Calculated properties

Q: What does r²SCAN give for Nb at the Rh/α-Al₂O₃ coincidence phase boundary, (111) plane of Rh against the Al-terminated (0001) plane of α-Al₂O₃ (substitution at the most compressed Rh site, coverage one solute per 0.75 nm², 3 and 1 surface cells matched, relative rotation 30°, Al₂O₃ strained -2.2% and -2.2%) (remark: not checked against measurements; an idealized interface, with no sites tried inside the Al2O3; the cell's two interfaces act on each other across the thin layer; a lower structure may exist; the host has moments that may be an artifact)?
A: The segregation energy from a substitutional site in bulk Rh (negative if bound) is 0.17 eV.

Task: estimate the HSE06 on r2SCAN geometries result for an In atom (with a share of the trapped electrons; neighbours O at 2.06, 2.24, 2.24 and 2.38 Å; nearest metal In at 3.19 Å; 3.72 Å from the defect) at interstitial H (charge -1; as a hydroxyl; nearest metals In at 2.6 Å, In at 2.7 Å, In at 2.7 Å, In at 2.8 Å and In at 2.9 Å) in amorphous In2O3 (remark: such values missed their lab check, which had only other elements; a learned potential made the glass; it may ionize in a larger cell; metals trap two of the electrons, and in HSE06 such forms are almost never as stable as charge +1; includes a lasting rearrangement of the glass).
Answer: quadrupole coupling C_Q of ¹¹⁵In -307 MHz and field-gradient asymmetry η 0.35

Task: estimate the harmonic transition-state theory on rev-vdW-DF2 result for the reaction Rh(acac)(cod)* → Rh(CH3C(O)CHC(CH2)O)(cod)* + H* on Rh(111) precovered with 11.4 Al per nm² (1.57 nm² cell, acac: acetylacetonate, cod: 1,5-cyclooctadiene) (remark: this method missed its lab check on clean surfaces' barriers; a bond is so stretched that an adsorbate may be little more than its pieces; the layer has a lower arrangement that the search missed; the surface itself rearranges; the search may have missed a lower arrangement of the layer; may be too fast, as any rise to the separated fragments isn't counted).
Answer: log10 of the forward rate constant in s⁻¹ (200 °C) -1.6, log10 of the forward rate constant in s⁻¹ (300 °C) 0.9 and log10 of the forward rate constant in s⁻¹ (400 °C) 2.7

Q: What does RPBE//rev-vdW-DF2 give for atomic H adsorbed on Si-terminated CoSi2(111) precovered with 3.4 (EtCp) per nm² (1.49 nm² cell) (remark: the same calculation in rev-vdW-DF2 missed its lab check on clean surfaces; the layer has a lower arrangement that the search missed; the clean surface's cell may differ in width)?
A: The change in adsorption energy from the clean surface (positive if weaker) is -0.10 eV.

Q: What does DFT-LDA give for rutile-structured TiO₂ with Ti-site co-substitution of 1 Be and 1 W per 16-f.u. supercell (lowest-energy config. found, stress = 0, SG P1, ideal rutile axes, a ≤ b) (remark: not checked against measurements; the rutile cell is partly reconstructed; the rutile cell can't hold a distortion that may lower it; the cell is polar, so this may be a frozen ferroelectric's response; undoped rutile TiO2 comes out much too soft; includes local shifts around the defects)?
A: The ionic polarization from formal charges is 15.4 μC/cm².

Q: What does GGA-PBEsol give for the band of the O-H stretch of OH bonded to Si (2 modes per cell) at the reacting site before the step O-H* + Si(nPr)(OMe)3 → O-Si(OMe)3* + C3H8 on a-SiO₂ (4.1 OH/nm²) (in-plane cell area of 1.5 nm²) (remark: such values missed their lab check in r2SCAN+rVV10; one small patch, and a learned potential made the glass)?
A: The harmonic wavenumber (intensity-weighted mean) is 3743 cm-1.

Task: estimate the HSE result for gallium vacancy near the heterointerface of pseudomorphic Al₀.₅Ga₀.₅N grown on GaN(0001) (GaN side of interface 1, the Ga-face (0001) of GaN facing Al₀.₅Ga₀.₅N, 6.2 Å in, 4 N neighbours) (remark: one site in one model; the defect moves or rebonds away from this site; this method missed its lab check; includes rebonding).
Answer: mass-weighted displacement ΔQ between the charge states (+3/0) 11.8 amu^½ Å

Task: estimate the r2SCAN on HSE06 geometries result for vanadium at the Ge position in rutile germanium oxide (P4₂/mnm) (charge -1, spin 1, about D2h symmetry, nucleus: O with 3 Ge at 1.86 to 1.93 Å, 3.46 Å from the atom with the most spin, mean of 4 alike) (remark: in a test radical the isotropic part was over 25% off the all-electron value).
Answer: isotropic ¹⁷O hyperfine coupling a -2.52 MHz and axial ¹⁷O hyperfine coupling b (A∥ = a + 2b) -0.25 MHz

Q: What does r²SCAN give for interstitially incorporated Sb in amorphous Hf₄₁Si₁₁N₄₈ (relaxed from the largest voids, site-averaged) (remark: this method missed its lab check; a learned potential made the glass; single hops understate the barrier to diffusion)?
A: The barrier of the easiest single hop is 2.19 eV and the solution energy at the easiest hop's saddle (against bulk Sb) is 3.22 eV.

Task: estimate the r2SCAN+rVV10 result for an individual Co atom on the (110) surface of Ir (remark: this method missed its lab check on metal adatoms; the program warned about an electronic state; the slab's magnetism may be an artefact).
Answer: adsorption energy from the free atom (negative if bound) -5.010 eV

Q: What does r2SCAN+rVV10 give for the band of the symmetric C-H stretch of CH3 bonded to N (5 modes per cell) at the reacting site after the step O-H* + Hf(NMe2)4 → O-Hf(NMe2)3* + HNMe2 on (101̄0) surface of AlN with one OH group bonded to each outermost aluminum and one hydrogen atom to each outermost nitrogen (in-plane cell area of 0.9 nm²) (remark: the product may have lower forms)?
A: The mean length of the stretching bonds is 1.104 Å.

Q: What does PBEsol ΔSCF on r2SCAN+rVV10 geometries give for a C atom (bonded to 3 C and Ru; C-C 1.41 to 1.49 Å, C-Ru 2.28 Å) of intact adsorbed (2,4-dimethylpentadienyl)(ethylcyclopentadienyl)ruthenium on clean RuAl(110) surface (1.00 nm⁻² coverage) (remark: its lab check passed, but had no case like this; partly dissociated, with a bond stretched by over 18%)?
A: The core-level C 1s binding energy (from the Fermi level, calibrated to one measured line) is 284.87 eV.

Task: estimate the HSE06+D3(BJ)//r2SCAN+rVV10 result for a supported W cluster (6 atoms) on clean TiO₂(110) in the rutile structure (lowest-energy isomer identified, without surface reaction) (remark: the same calculation in r2SCAN+rVV10 missed its lab check; the program warned about an electronic state; depends on the slab's thickness).
Answer: binding energy per atom against free atoms (positive if bound) 5.66 eV

Q: What does PBEsol ΔSCF on r2SCAN+rVV10 geometries give for an N atom (in H3N2; bonded to 2 H and N, and to W of the surface) of the adsorbed product of the step N2H4 → NHNH2* + H* (N2H4 dissociates at a bond to H) on pristine W(110) (0.88 nm⁻² coverage) (remark: not checked against measurements; the product may have lower forms)?
A: The core-level N 1s binding-energy shift (relative to N bonded to 2 H and N in gaseous N2H4, after adding the adsorbate-free surface's work function) is -0.42 eV.

Q: What does DD-r2SCAN give for the H–Al complex (Hᵢ–Al_{Si}) in 4H-carborundum (at a cubic (k) Si lattice site, total spin moment 1 μB in the -1 charge state and 0 μB in the -2 charge state) (remark: one charge is never the lowest (negative U); the pair isn't bound at some charges; from an extrapolated curve; such barriers missed their lab check, and real ones can be far lower)?
A: The classical capture barrier from the configuration-coordinate curves (hole capture at charge -2) is 0.81 eV.

Task: estimate the r2SCAN+rVV10 on rescaled rev-vdW-DF2 geometries result for inward diffusion of C at the Ni/Si-terminated NiSi(111) surface (axes b < a < c, 1.3 C atoms/nm², from its most stable site up to 2.15 Å deep to that 2.15 to 4.3 Å deep) (remark: not checked against measurements; a host atom moved far off its site; not the effective barrier, as the route passes a lower minimum that would trap the atom).
Answer: energy of the saddle point relative to the starting site (without zero-point energy) 1.34 eV

Task: estimate the BEEF-vdW on rescaled rev-vdW-DF2 geometries result for a single Hf-for-Ti substitution 0.4 Å under the mixed Si–Ti termination of TiSi(210) (axis convention b < c < a) (remark: the same calculation in rev-vdW-DF2 missed its lab check on pure metals).
Answer: substitution energy (Hf taken from solid Hf, Ti returned to solid Ti) 0.15 eV and segregation energy (from the like site 5.1 Å deep, negative if this site is favored) 0.04 eV

Task: estimate the binary-encounter-Bethe (BEB) theory on Hartree-Fock orbitals with an ωB97M-V threshold result for gaseous Co(acac)(C2H4) (name: (acetylacetonato)(ethylene)cobalt) (remark: not checked against measurements).
Answer: total electron-impact ionization cross section at 8 eV 0.0680 Å², total electron-impact ionization cross section at 10 eV 0.467 Å², total electron-impact ionization cross section at 12 eV 1.18 Å², total electron-impact ionization cross section at 15 eV 2.66 Å², total electron-impact ionization cross section at 20 eV 6.38 Å² and total electron-impact ionization cross section at 30 eV 12.7 Å²

Task: estimate the ωB97M-V/C-PCM//B3LYP-D4 result for the aqueous reaction H2O + Si(OH)3(Si(GeH3)3) → Si(OH)4 + SiH(GeH3)3 (undissociated molecules at 1 mol/L in pure water, no explicit solvent) (remark: checked against only a few measurements).
Answer: Gibbs energy of reaction at 25 °C -119.2 kJ/mol

Q: What does rev-vdW-DF2 give for the clean m-WO₃(001) surface with an adsorbed Mo_6 cluster (lowest-energy isomer identified, without surface reaction) (remark: the same calculation in r2SCAN+rVV10 missed its lab check; an atom lies within the surface; includes a change of depth between the clusters; rests on an intact structure that is metastable against reacting with the surface)?
A: The energy to split into adsorbed clusters of 3 and 3 atoms is 0.30 eV.

Task: estimate the GGA-PBEsol result for the band of the Si-O stretch of O bonded to Ga and Si (mixed with the Ga-O stretch of O bonded to Ga and Si; one mode per cell) at the reacting site before the step O-SiH2(NHtBu)* + H2O → O-SiH2(OH)* + tBuNH2 (earlier: SiH2(NHtBu)2 binds at O-H and loses NHtBu as tBuNH2) on a-InGaZnO₄ (6.9 OH/nm²) (in-plane cell area of 1.2 nm²) (remark: one small patch, and a learned potential made the glass).
Answer: mean length of the stretching bonds 1.632 Å

Task: estimate the HSE06-D3(BJ)//r2SCAN+rVV10 result for the etch step (*N)2(*NH)SiF + HF(g) + HF(g) → (*N)(*NH)SiF2 + *NH + HF(g) (HF breaking the Si-N back bond (to *N), with a second HF as the proton's relay) on (0001)-oriented β-Si₃N₄ covered by OH and NH species at respective areal densities of 6.0 and 6.0 per nm² (simulation cell of 1.50 nm²) (remark: r2SCAN+rVV10 missed its lab check on barriers; the surface is metastable, as it has a lower form).
Answer: activation barrier (from the adsorbed state) 1.35 eV

Q: What does LAK with a full core hole on r2SCAN geometries give for an O atom (of a hydroxyl; neighbours In at 2.20 Å (which has 6 O), In at 2.20 Å (7 O), In at 2.48 Å (6 O); H at 0.989 Å; 0.99 Å from the defect) at interstitial H (charge +1; as a hydroxyl; nearest metals In at 2.5 Å, In at 2.6 Å, Ga at 2.6 Å, In at 3.0 Å and In at 3.3 Å) in amorphous indium-gallium oxide (2:1 In:Ga) (broadening = 1 eV, energy calibrated to expt. ZnO peak) (remark: not checked against measurements; a learned potential made the glass)?
A: The peak cross-section of the O K-edge absorption (1st of 3 peaks) is 1.00 Mb, the peak cross-section of the O K-edge absorption (2nd of 3 peaks) is 1.01 Mb and the peak cross-section of the O K-edge absorption (3rd of 3 peaks) is 1.15 Mb.

Task: estimate the LAK on r2SCAN geometries result for an O atom (bonded to 3 Ga; 2.76 Å from the defect) at an O vacancy with one H 2.8 Å away (charge -1; as H on metal; the missing O was bonded to 3 Ga; the metals nearest to the vacant site are Ga at 1.5 Å, Ga at 1.6 Å, Ga at 2.3 Å, Ga at 2.9 Å and Ga at 3.1 Å) in amorphous Ga-Zn oxide (Ga:Zn = 5:1) (remark: such values missed their lab check; a learned potential made the glass; metals trap two of the electrons).
Answer: quadrupole coupling C_Q of ¹⁷O 5.79 MHz

Task: estimate the r2SCAN+rVV10 result for wurtzite AlN with Be on 12.5% of the cation sites and Hf on 12.5% of the cation sites (stress-free, one quasi-random Al36Be6Hf6N48 cell, uniform polarization reversal through the layered hexagonal structure).
Answer: mean travel of the anions relative to the cations 1.087 Å and effective charge of an anion over its travel -2.95 e

Task: estimate the HSE06 on r2SCAN geometries result for an O atom (bonded to 3 Ga at 1.87 to 1.91 Å) (the higher in coupling of 2 such) in amorphous Ga2O3 (defect-free, quenched sample 5) (remark: such values missed their lab check; a learned potential made the glass).
Answer: quadrupole coupling C_Q of ¹⁷O 5.94 MHz

Q: What does ωB97M-V//ωB97X-D3(BJ) give for AlH(CH₃)₂ + GeH₂ → Al(GeH₃)(CH₃)₂ (insertion, gas phase)?
A: The reaction enthalpy at 298 K is -177.4 kJ/mol, the Gibbs energy of reaction at 100 °C and 1 bar is -123.6 kJ/mol, the Gibbs energy of reaction at 200 °C and 1 bar is -108.7 kJ/mol, the Gibbs energy of reaction at 300 °C and 1 bar is -93.9 kJ/mol and the Gibbs energy of reaction at 400 °C and 1 bar is -79.1 kJ/mol.

Task: estimate the r²SCAN result for 1.56 at.% O-substituted Ge (Fd-3m, impurity density 6.8×10²⁰ cm⁻³) (periodic array of neutral dopants, at the undoped r2SCAN lattice, lowest competing form, site symmetry 3m) (remark: not checked against measurements).
Answer: energy relative to the preferred form with site symmetry mm2 0.05 eV, mean nearest-neighbor distance of O 2.304 Å, shortest nearest-neighbor distance of O 2.043 Å, longest nearest-neighbor distance of O 3.087 Å and displacement of O from the lattice site 0.83 Å

Task: estimate the TASK result for an N dangling bond (backed by two Si) with O in place of the N near the interface of Si3N4 on the polar faces of GaN (2.5 Å into the amorphous Si3N4 from interface 2, the N face, (000-1), of GaN against Si3N4) (remark: one site in one model; one charge is only metastable; the glass itself may hold the carrier; the same calculation in HSE06 missed its lab check).
Answer: transition level above valence band of GaN (+2/+1) -0.31 eV

Task: estimate the HSE06 on r2SCAN geometries result for a Ga atom (bonded to 4 O; to 5 O without the defect; 3.50 Å from the defect) at an O vacancy (charge +2; the missing O was bonded to 2 In and 1 Zn; nearest metals Zn at 2.4 Å, Zn at 2.6 Å, In at 2.7 Å, In at 3.0 Å and In at 3.1 Å) in amorphous InGaZnO_x (In/Ga/Zn molar ratio 2/1/3) (remark: such values missed their lab check; a learned potential made the glass).
Answer: quadrupole coupling C_Q of ⁷¹Ga -14.1 MHz

Task: estimate the LAK on r2SCAN geometries result for substitutionally Mo-doped MgZnO₂ (Pmc21, 12.5% of Zn sites, 2.6×10²¹ cm⁻³) (ordered alloy host, neutral periodic dopants, undoped r2SCAN lattice kept, Wyckoff site symmetry m, no SOC) (remark: not checked against measurements; the host is distorted throughout the cell; another form is close in energy, and other methods may prefer it; the valence band edge is ill-defined).
Answer: calculated mean energy of the majority-spin Mo d level in the gap (above the valence band edge) 1.88 eV, calculated bottom of the majority-spin Mo d level in the gap (above the valence band edge) 1.51 eV, calculated top of the majority-spin Mo d level in the gap (above the valence band edge) 2.06 eV, filling of the majority-spin Mo d level in the gap 100 % and share on Mo of the majority-spin Mo d level in the gap 61 %

Q: What does ωB97X-D3(BJ) give for the reactant complex of the gas-phase protolysis GaF2I + HI → GaFI2 + HF (singlet)?
A: The H-F distance (bond that the reaction forms) is 2.79 Å and the H-F Mayer bond order (bond that the reaction forms) is 0.00.